Calculated properties

We ran r²SCAN on the (210) surface of V2H (P42/mnm) and found that its surface energy is 2.00 J/m².

We ran HSE06 on double perovskite Ba₂MgTeO₆ and found that its theoretical least direct gap is 4.10 eV, its theoretical band gap with spin-orbit coupling is 4.10 eV, its density is 6.48 g/cm³ and its energy above competing phases is -63 meV/atom.

We ran r²SCAN on Sr2La2Ge2O9 (P21/c) and found that its shear modulus is 43 GPa and its Young's modulus is 112 GPa.

When Mg3Zn7 (P63/mmc) is calculated with r²SCAN, the magnetic moment is 0.00 μB per atom.